Simulation summary

HgZnSe2 (R-3m), on the lattice of PbZnSe2 / PBEsol / min. optical phonon freq. at Γ (imag. as negative) -81.49 1/cm
monoclinic ordered Na0.5Li0.5YS2 (Cm) / r²SCAN / a 12.98 angstrom / cell length b 3.946 angstrom / unit-cell edge length c 6.807 angstrom / mass per unit volume 3.258 g/cc / avg. NN distance rNN 2.678 angstrom / ∠(a, c) of the conventional cell 100.9 °
InB5N6 (P-6m2) / PBE+D3(BJ) / mass per unit volume 3.062 g/cc / avg. NN distance rNN 1.634 angstrom / a 2.829 angstrom / unit-cell edge length c 19.78 angstrom / average distance from the In site to its 3 nearest neighbors 1.634 angstrom
orthorhombic TaVO5 (Pmc21) / PBEsol (remark: doubtful: it relaxed to a cell whose proportions differ from the given one's by over 8%) / formation energy from the elements -2.45 eV per atom
tetragonal BaSrBi (I4/mmm), -1% biaxial strain in the (001) plane / PBEsol / ε⊥ (normal to the (001) plane) 0.537 %
tetragonal SnSi2 (I4/mmm) / PBEsol / formation energy from the elements 0.30 eV per atom
Mn2PCl (P3m1), spins ferromagnetic / TPSS / net magnetic moment μ 1.71 μ_B/atom
tetragonal ordered CdSe0.5Te0.5 (P-4m2) / PET-MAD-S 1.6 (machine-learned potential) (remark: without LO-TO splitting) / ω_max(Γ) 160 1/cm